Compound & Symmetry & System & Method & Remark & Result \\
\hline
wurtzite Si$_{0.5}$Ge$_{0.5}$ & - & at a pressure of 4 GPa & r2SCAN meta-GGA & - & theoretical min. direct gap 0.922 eV \\
Ru$_{3}$FeCo$_{4}$ & Im$\bar{3}$m & - & SevenNet-l3i5 (machine-learned potential) & - & formation enthalpy 0.2 eV per atom \\
Cd3HgTe4 & R3m & +0.75% uniaxial strain along [1-100] & PET-OMat-S (machine-learned potential) & - & lowest zone-center optical phonon frequency (negative if imaginary) 19.69 1/cm \\
ZrBe & Cmcm & - & r2SCAN meta-GGA & - & formation enthalpy -0.1 eV per atom \\
SrAs$_{2}$Se$_{2}$S$_{2}$ & P1 & - & DD-RSH-CAM & - & theoretical band-gap energy 2.2 eV \\
TaHf$_{2}$Se$_{3}$Te$_{3}$ & P3m1 & (0001) in-plane biaxial strain of -3% & TM & - & near-Fermi-level density of states (DOS, window half-width ≈ 0.2 eV) 0.433 states/eV per atom \\
SnInTlHgBr$_{4}$ & Cm & - & r2SCAN meta-GGA & - & electron effective mass m* 0.35 m_0 \\
MgIrCu$_{2}$ & P4/mmm & - & DFT (PBEsol) & - & bulk elastic modulus 164 GPa \\
SnHg$_{2}$SiAs$_{4}$ & I$\bar{4}$ & (001) in-plane biaxial strain of +1% & PET-MAD-S 1.6 (machine-learned potential) & - & lowest zone-center optical phonon frequency (negative if imaginary) 33.87 1/cm \\
ZnMg$_{3}$Cd$_{2}$O$_{6}$ & P1 & - & DFT (PBEsol) & doubtful & harmonic average of the effective mass of holes over crystal directions 0.820 m_0 \\
AgMnO2 & C2/m & +2% biaxial strain in the (100) plane & HSE06 hybrid DFT & not the ground state & magnetization M 1.0 μB per atom \\
rhombohedral barium bismuth oxide & - & - & HSE06 hybrid DFT & - & theoretical min. direct gap 2.096 eV \\
ZnAuPd & Cm & - & DFT (PBEsol) & without LO-TO splitting & maximum zone-center phonon frequency (no LO-TO splitting) 199 1/cm \\
InRhHf$_{4}$ & P4/mmm & (001) in-plane biaxial strain of +1.2% & r2SCAN meta-GGA & - & near-Fermi-level density of states (DOS, window half-width ≈ 0.2 eV) 0.598 states/eV per atom; E$_{strain}$ 2.291 meV atom⁻¹; mean in-plane normal stress in the tension-positive convention 1.521 GPa \\
Ag$_{2}$Y$_{3}$Sc & P4/mmm & - & DFT (PBEsol) & doubtful & free-carrier plasma energy in the c direction 1.722 eV \\
AlGaSrTe$_{4}$ & P4/nbm & - & HSE06 hybrid DFT & - & theoretical band-gap energy 1.6 eV \\
Zn4Sb2IBr & I-4 & - & PET-OMAD-S (machine-learned potential) & - & second-order elastic constant C$_{44}$ 17.67 GPa; Poisson's ratio from the Hill-averaged bulk and shear moduli 0.319; polycrystalline longitudinal sound velocity 3.193 km s⁻¹; transverse acoustic velocity v$_{T}$ in polycrystalline form 1.646 km s⁻¹; θ$_{D}$ from elastic constants 179.1 K \\
ZrIn$_{2}$ZnN$_{4}$ & I$\bar{4}$ & - & r2SCAN+D3(BJ) & - & electron effective mass m* 0.40 m_0 \\
FeLiO$_{3}$ & R$\bar{3}$ & - & r2SCAN meta-GGA & - & maximum local spin moment 2.378 μB \\
Cu$_{2}$AgPd$_{3}$ & P4/mmm & - & HSE06 hybrid DFT & - & atomic volume 14 Å³ per atom \\
CaAg2P & Cm & - & r2SCAN meta-GGA & - & theoretical band-gap energy 0.0 eV \\
Ni$_{4}$AlCa & F$\bar{4}$3m & - & OFR2 & - & formation enthalpy -0.2 eV per atom \\
ordered In$_{0.4}$Ga$_{0.6}$As & I$\bar{4}$m2 & - & DFT (PBEsol) & - & lowest zone-center optical phonon frequency (negative if imaginary) 45.21 1/cm; directionally averaged lattice thermal conductivity κ$_{L}$ at 300 K 15.12 W m-1 K-1; κ$_{L}$ (⊥ c, 300 K) 17.04 W m-1 K-1; mean κ$_{lat}$ of the monoisotopic crystal at T = 300 K 15.21 W m-1 K-1 \\
ordered Cd$_{0.25}$Zn$_{0.75}$O & R3m & (11$\bar{2}$0) in-plane biaxial strain of -2.4% & HSE06 hybrid DFT & - & lattice constant a 3.262 Å; cell parameter along the c axis 32.12 Å; mass per unit volume 6.122 g/cc; avg. NN distance r$_{NN}$ 1.973 Å; distance from cadmium to the closest atom in its first coordination shell 2.118 Å; longest center-to-vertex distance in the Cd coordination polyhedron 2.177 Å \\